DFT results

1. VO(SO4) (oxovanadium(IV) sulfate) (Cc, monoclinic): r2SCAN+U+rVV10 D_calc 3.40 g/cc, decomposition energy (negative if stable) -33 meV per atom; vs expt.: VO(SO4) (α, P4/n): density 3.36 g/cm³ (powder, X-ray density)